Calculated properties

- polar orthorhombic (Pca21) ZrO2 with Ga on 3.12% of the cation sites and Ta on 3.12% of the cation sites, stress-free, one quasi-random Zr30GaTaO64 cell, uniform polarization reversal through the tetragonal structure: PBEsol (remark: the same calculation in r2SCAN+rVV10 missed its lab check; real films switch at far lower fields) intrinsic coercive field from the maximum slope of the switching path, forward 7.6 MV/cm, intrinsic coercive field from the maximum slope of the switching path, backward 8.8 MV/cm
- polar orthorhombic (Pca21) Hf<sub>0.5</sub>Zr<sub>0.5</sub>O<sub>2</sub> with Sc on 6.25% of the cation sites and compensating vacancies on 1.56% of the O sites, biaxially strained (+2%) (111) film, single Hf<sub>15</sub>Zr<sub>15</sub>Sc<sub>2</sub>O<sub>63</sub> SQS, coherent polarization reversal by exchange of the polar and nonpolar spacer layers: LDA (remark: the same calculation in r2SCAN+rVV10 missed its lab check; real films switch at far lower fields) intrinsic coercive field from the maximum slope of the switching path, forward 7.9 MV/cm, intrinsic coercive field from the maximum slope of the switching path, backward 8.1 MV/cm
- Al<sub>0.67</sub>Sc<sub>0.33</sub>N (wurtzite), Ga content 8.33% of cation sites, zero stress, one Al<sub>28</sub>Sc<sub>16</sub>Ga<sub>4</sub>N<sub>48</sub> SQS supercell, coherent switching path through the planar layered-hexagonal structure: r2SCAN+rVV10 (remark: this method missed its lab check; real films switch at far lower fields) intrinsic coercive field from the maximum slope of the switching path, forward 13.5 MV/cm, intrinsic coercive field from the maximum slope of the switching path, backward 13.7 MV/cm
- titanium-doped ZrO<sub>2</sub> in the polar Pca2_1 phase, Ti on 6.25% of cation sites, Zr<sub>30</sub>Ti<sub>2</sub>O<sub>64</sub> SQS (one configuration), (001) film strained biaxially by -1%, collective polarization reversal, o-t-o path: r2SCAN (remark: the same calculation in r2SCAN+rVV10 missed its lab check; real films switch at far lower fields) intrinsic coercive field from the maximum slope of the switching path, forward 8.0 MV/cm, intrinsic coercive field from the maximum slope of the switching path, backward 10.8 MV/cm
- polar orthorhombic (Pca21) HfO<sub>2</sub> with Lu on 12.5% of the cation sites and compensating vacancies on 3.12% of the O sites, fully relaxed at zero stress, one Hf<sub>28</sub>Lu<sub>4</sub>O<sub>62</sub> special quasirandom structure, uniform switching path that exchanges the polar and spacer layers: PBEsol (remark: the same calculation in r2SCAN+rVV10 missed its lab check; real films switch at far lower fields) intrinsic coercive field from the maximum slope of the switching path, forward 8.9 MV/cm, intrinsic coercive field from the maximum slope of the switching path, backward 4.7 MV/cm
- cerium-doped HfO<sub>2</sub> in the polar Pca2_1 phase, Ce on 6.25% of cation sites, Hf<sub>30</sub>Ce<sub>2</sub>O<sub>64</sub> SQS (one configuration), (111) film strained biaxially by -1%, collective polarization reversal, o-t-o path: r2SCAN (remark: the same calculation in r2SCAN+rVV10 missed its lab check; real films switch at far lower fields) intrinsic coercive field from the maximum slope of the switching path, forward 15.0 MV/cm, intrinsic coercive field from the maximum slope of the switching path, backward 15.3 MV/cm
- polar orthorhombic (Pca21) HfO2 with Lu on 6.25% of the cation sites and Ta on 6.25% of the cation sites, stress-free, one quasi-random Hf28Lu2Ta2O64 cell, uniform polarization reversal through the tetragonal structure: r2SCAN+rVV10 (remark: this method missed its lab check; real films switch at far lower fields) intrinsic coercive field from the maximum slope of the switching path, forward 20.7 MV/cm, intrinsic coercive field from the maximum slope of the switching path, backward 17.8 MV/cm
- AlN (wurtzite), Sc content 27.1% of cation sites, +1% biaxially strained (0001) film, disorder represented by a single Al<sub>35</sub>Sc<sub>13</sub>N<sub>48</sub> SQS, concerted polarization flip through the flat-layered hexagonal structure: LDA (remark: the same calculation in r2SCAN+rVV10 missed its lab check; real films switch at far lower fields) intrinsic coercive field from the maximum slope of the switching path, forward 18.0 MV/cm, intrinsic coercive field from the maximum slope of the switching path, backward 17.6 MV/cm
- polar orthorhombic (Pca21) HfO<sub>2</sub> with Sr on 6.25% of the cation sites and compensating vacancies on 3.12% of the O sites, unstressed, one Hf<sub>30</sub>Sr<sub>2</sub>O<sub>62</sub> SQS, uniform polarization inversion, polar → tetragonal → reversed polar: PBEsol (remark: the same calculation in r2SCAN+rVV10 missed its lab check; the tetragonal structure is distorted; real films switch at far lower fields) intrinsic coercive field from the maximum slope of the switching path, forward 10.5 MV/cm, intrinsic coercive field from the maximum slope of the switching path, backward 9.2 MV/cm
- polar orthorhombic (Pca21) ZrO2 with Sr on 3.12% of the cation sites and compensating vacancies on 1.56% of the O sites, (001) film at 0% biaxial strain, one quasi-random Zr31SrO63 cell, uniform polarization reversal through the tetragonal structure: LDA (remark: the same calculation in r2SCAN+rVV10 missed its lab check; real films switch at far lower fields) intrinsic coercive field from the maximum slope of the switching path, forward 7.8 MV/cm, intrinsic coercive field from the maximum slope of the switching path, backward 4.3 MV/cm
- cerium-doped HfO<sub>2</sub> in the polar Pca2_1 phase, Ce on 6.25% of cation sites, fully relaxed at zero stress, one Hf<sub>30</sub>Ce<sub>2</sub>O<sub>64</sub> special quasirandom structure, uniform switching path that exchanges the polar and spacer layers: LDA (remark: the same calculation in r2SCAN+rVV10 missed its lab check; another path to the same state is lower; real films switch at far lower fields) intrinsic coercive field from the maximum slope of the switching path, forward 20.7 MV/cm, intrinsic coercive field from the maximum slope of the switching path, backward 20.7 MV/cm
- polar orthorhombic (Pca21) HfO2 with Sc on 6.25% of the cation sites and Ta on 6.25% of the cation sites, stress-free, one quasi-random Hf28Sc2Ta2O64 cell, uniform polarization reversal through the tetragonal structure: r2SCAN (remark: the same calculation in r2SCAN+rVV10 missed its lab check; real films switch at far lower fields) intrinsic coercive field from the maximum slope of the switching path, forward 16.3 MV/cm, intrinsic coercive field from the maximum slope of the switching path, backward 20.5 MV/cm
- Pca2₁ HfO<sub>2</sub> with Y on 3.12% and Ta on 3.12% of the cation sites, fully relaxed at zero stress, one Hf<sub>30</sub>YTaO<sub>64</sub> special quasirandom structure, uniform switching path that exchanges the polar and spacer layers: r2SCAN (remark: the same calculation in r2SCAN+rVV10 missed its lab check; another path to the same state is lower; real films switch at far lower fields) intrinsic coercive field from the maximum slope of the switching path, forward 17.7 MV/cm, intrinsic coercive field from the maximum slope of the switching path, backward 16.5 MV/cm
- polar orthorhombic (Pca21) HfO2 with N on 3.12% of the anion sites and compensating vacancies on 1.56% of the O sites, stress-free, Hf32O61N2 cell, uniform polarization reversal with oxygen crossing the cation planes, through Pbcm: r2SCAN+rVV10 (remark: this method missed its lab check; real films switch at far lower fields) intrinsic coercive field from the maximum slope of the switching path, forward 20.2 MV/cm, intrinsic coercive field from the maximum slope of the switching path, backward 19.3 MV/cm
- tin-doped ZrO<sub>2</sub> in the polar Pca2_1 phase, Sn on 6.25% of cation sites, fully relaxed at zero stress, one Zr<sub>30</sub>Sn<sub>2</sub>O<sub>64</sub> special quasirandom structure, uniform switching path that exchanges the polar and spacer layers: r2SCAN (remark: the same calculation in r2SCAN+rVV10 missed its lab check; another path to the same state is lower; real films switch at far lower fields) intrinsic coercive field from the maximum slope of the switching path, forward 10.5 MV/cm, intrinsic coercive field from the maximum slope of the switching path, backward 10.5 MV/cm
- polar orthorhombic (Pca21) ZrO<sub>2</sub> with Ca on 6.25% of the cation sites and compensating vacancies on 3.12% of the O sites, zero stress, one Zr<sub>30</sub>Ca<sub>2</sub>O<sub>62</sub> SQS supercell, coherent switching, oxygen moving across the cation planes, Pbcm pathway: PBEsol (remark: the same calculation in r2SCAN+rVV10 missed its lab check; the polar phase is strongly distorted; real films switch at far lower fields) intrinsic coercive field from the maximum slope of the switching path, forward 15.1 MV/cm, intrinsic coercive field from the maximum slope of the switching path, backward 19.4 MV/cm
- polar orthorhombic (Pca21) Hf0.5Zr0.5O2 with Ge on 3.12% of the cation sites and uncompensated vacancies on 1.56% of the O sites, stress-free, one quasi-random Zr16Hf15GeO63 cell, uniform polarization reversal with oxygen crossing the cation planes, through Pbcm: LDA (remark: the same calculation in r2SCAN+rVV10 missed its lab check; real films switch at far lower fields) intrinsic coercive field from the maximum slope of the switching path, forward 15.6 MV/cm, intrinsic coercive field from the maximum slope of the switching path, backward 16.6 MV/cm
- Al<sub>0.75</sub>Sc<sub>0.25</sub>N (wurtzite), Y content 8.33% of cation sites, +2% biaxially strained (0001) film, disorder represented by a single Al<sub>32</sub>Sc<sub>12</sub>Y<sub>4</sub>N<sub>48</sub> SQS, concerted polarization flip through the flat-layered hexagonal structure: r2SCAN+rVV10 (remark: this method missed its lab check; real films switch at far lower fields) intrinsic coercive field from the maximum slope of the switching path, forward 17.7 MV/cm, intrinsic coercive field from the maximum slope of the switching path, backward 16.3 MV/cm
- polar orthorhombic (Pca21) Hf0.5Zr0.5O2 with Ca on 3.12% of the cation sites and compensating vacancies on 1.56% of the O sites, (001) film at 0% biaxial strain, one quasi-random Zr16Hf15CaO63 cell, uniform polarization reversal with the polar and spacer layers swapping roles: r2SCAN+rVV10 (remark: this method missed its lab check; real films switch at far lower fields) intrinsic coercive field from the maximum slope of the switching path, forward 10.5 MV/cm, intrinsic coercive field from the maximum slope of the switching path, backward 10.1 MV/cm
- polar orthorhombic (Pca21) Hf0.5Zr0.5O2 with Al on 3.12% of the cation sites and F on 1.56% of the anion sites, stress-free, one quasi-random Zr16Hf15AlO63F cell, uniform polarization reversal with oxygen crossing the cation planes, through Pbcm: PBEsol (remark: the same calculation in r2SCAN+rVV10 missed its lab check; real films switch at far lower fields) intrinsic coercive field from the maximum slope of the switching path, forward 14.1 MV/cm, intrinsic coercive field from the maximum slope of the switching path, backward 14.0 MV/cm
- ZrO<sub>2</sub> (polar orthorhombic, Pca2_1) co-doped with Y on 6.25% and Sc on 6.25% of cation sites, with charge-compensating vacancies on 3.12% of the O sublattice, zero stress, one Zr<sub>28</sub>Y<sub>2</sub>Sc<sub>2</sub>O<sub>62</sub> SQS supercell, coherent switching, oxygen moving across the cation planes, Pbcm pathway: r2SCAN+rVV10 (remark: this method missed its lab check; a more distorted form of the stress-free polar phase is lower; real films switch at far lower fields) intrinsic coercive field from the maximum slope of the switching path, forward 16.6 MV/cm, intrinsic coercive field from the maximum slope of the switching path, backward 16.6 MV/cm
- Hf<sub>0.5</sub>Zr<sub>0.5</sub>O<sub>2</sub> (polar orthorhombic, Pca2_1) co-doped with La on 6.25% and Ge on 3.12% of cation sites, with charge-compensating vacancies on 1.56% of the O sublattice, zero stress, one Zr<sub>15</sub>Hf<sub>14</sub>La<sub>2</sub>GeO<sub>63</sub> SQS supercell, coherent switching, oxygen moving across the cation planes, Pbcm pathway: PBEsol (remark: the same calculation in r2SCAN+rVV10 missed its lab check; real films switch at far lower fields) intrinsic coercive field from the maximum slope of the switching path, forward 12.7 MV/cm, intrinsic coercive field from the maximum slope of the switching path, backward 16.9 MV/cm
- GaN (wurtzite), Mg content 12.5% and Si content 12.5% of cation sites, zero stress, one Ga<sub>36</sub>Mg<sub>6</sub>Si<sub>6</sub>N<sub>48</sub> SQS supercell, coherent switching path through the planar layered-hexagonal structure: LDA (remark: the same calculation in r2SCAN+rVV10 missed its lab check; real films switch at far lower fields) intrinsic coercive field from the maximum slope of the switching path, forward 41.8 MV/cm, intrinsic coercive field from the maximum slope of the switching path, backward 41.7 MV/cm
- polar orthorhombic (Pca21) Hf0.5Zr0.5O2 with Al on 6.25% of the cation sites and compensating vacancies on 1.56% of the O sites, (001) film at -1% biaxial strain, one quasi-random Hf15Zr15Al2O63 cell, uniform polarization reversal with oxygen crossing the cation planes, through Pbcm: r2SCAN (remark: the same calculation in r2SCAN+rVV10 missed its lab check; real films switch at far lower fields) intrinsic coercive field from the maximum slope of the switching path, forward 17.9 MV/cm, intrinsic coercive field from the maximum slope of the switching path, backward 14.7 MV/cm
- polar orthorhombic (Pca21) HfO2 with Sn on 3.12% of the cation sites, stress-free, one quasi-random Hf31SnO64 cell, uniform polarization reversal with the polar and spacer layers swapping roles: PBEsol (remark: the same calculation in r2SCAN+rVV10 missed its lab check; real films switch at far lower fields) intrinsic coercive field from the maximum slope of the switching path, forward 15.2 MV/cm, intrinsic coercive field from the maximum slope of the switching path, backward 15.3 MV/cm
- polar orthorhombic (Pca21) Hf<sub>0.5</sub>Zr<sub>0.5</sub>O<sub>2</sub> with Ca on 3.12% of the cation sites and compensating vacancies on 1.56% of the O sites, zero stress, one Zr<sub>16</sub>Hf<sub>15</sub>CaO<sub>63</sub> SQS supercell, coherent switching, oxygen moving across the cation planes, Pbcm pathway: LDA (remark: the same calculation in r2SCAN+rVV10 missed its lab check; real films switch at far lower fields) intrinsic coercive field from the maximum slope of the switching path, forward 17.4 MV/cm, intrinsic coercive field from the maximum slope of the switching path, backward 17.5 MV/cm
- HfO<sub>2</sub>, polar orthorhombic Pca21 structure, O sublattice 1.56% vacant with no charge compensation, (111) film at 0% biaxial strain, Hf32O63 cell, uniform polarization reversal with oxygen crossing the cation planes, through Pbcm: r2SCAN (remark: the same calculation in r2SCAN+rVV10 missed its lab check; real films switch at far lower fields) intrinsic coercive field from the maximum slope of the switching path, forward 18.3 MV/cm, intrinsic coercive field from the maximum slope of the switching path, backward 18.9 MV/cm
- wurtzite GaN with Sc on 16.7% of the cation sites, with the dopants filling whole columns along c, stress-free, Ga40Sc8N48 cell, uniform polarization reversal through the layered hexagonal structure: r2SCAN (remark: the same calculation in r2SCAN+rVV10 missed its lab check; real films switch at far lower fields) intrinsic coercive field from the maximum slope of the switching path, forward 34.3 MV/cm, intrinsic coercive field from the maximum slope of the switching path, backward 34.4 MV/cm
- Al<sub>0.83</sub>Sc<sub>0.17</sub>N (wurtzite), Lu content 4.17% of cation sites, zero stress, one Al<sub>38</sub>Sc<sub>8</sub>Lu<sub>2</sub>N<sub>48</sub> SQS supercell, coherent switching path through the planar layered-hexagonal structure: r2SCAN (remark: the same calculation in r2SCAN+rVV10 missed its lab check; real films switch at far lower fields) intrinsic coercive field from the maximum slope of the switching path, forward 21.9 MV/cm, intrinsic coercive field from the maximum slope of the switching path, backward 21.9 MV/cm
- Si-doped polar orthorhombic (Pca2_1) HfO<sub>2</sub> with Si on 3.12% of the cation sites and uncompensated vacancies on 3.12% of the O sites, zero stress, one Hf<sub>31</sub>SiO<sub>62</sub> SQS supercell, coherent switching, oxygen moving across the cation planes, Pbcm pathway: r2SCAN (remark: the same calculation in r2SCAN+rVV10 missed its lab check; real films switch at far lower fields) intrinsic coercive field from the maximum slope of the switching path, forward 19.1 MV/cm, intrinsic coercive field from the maximum slope of the switching path, backward 17.3 MV/cm
- polar orthorhombic (Pca21) Hf0.5Zr0.5O2 with Mg on 3.12% of the cation sites and compensating vacancies on 1.56% of the O sites, (111) film at +1% biaxial strain, one quasi-random Zr16Hf15MgO63 cell, uniform polarization reversal through the tetragonal structure: r2SCAN+rVV10 (remark: this method missed its lab check; the tetragonal structure is distorted; real films switch at far lower fields) intrinsic coercive field from the maximum slope of the switching path, forward 11.4 MV/cm, intrinsic coercive field from the maximum slope of the switching path, backward 10.4 MV/cm
- polar orthorhombic (Pca21) HfO<sub>2</sub> with Ca on 3.12% of the cation sites and compensating vacancies on 1.56% of the O sites, Hf<sub>31</sub>CaO<sub>63</sub> SQS (one configuration), (111) film strained biaxially by +2%, collective polarization reversal, o-t-o path: r2SCAN (remark: the same calculation in r2SCAN+rVV10 missed its lab check; the tetragonal structure is no minimum here, so the path may pass by others; real films switch at far lower fields) intrinsic coercive field from the maximum slope of the switching path, forward 12.1 MV/cm, intrinsic coercive field from the maximum slope of the switching path, backward 7.8 MV/cm